Calculated properties

orthorhombic AgCuWSe4 (space group I222) was studied in r²SCAN+D4, where its magnetization M equals 0.00 μ_B/atom.
Within r²SCAN, trigonal AcGaAlH (space group P3m1) is found to have a magnetization M of 0.00 μ_B/atom.
Within HSE, monoclinic niobium pentoxide (Nb2O5) (space group P2) is found to have a magnetization M of 0.00 μ_B/atom.
tetragonal ThIr2Ge2 (space group P4/nmm) was studied in r²SCAN, where its magnetization M equals 0.00 μ_B/atom.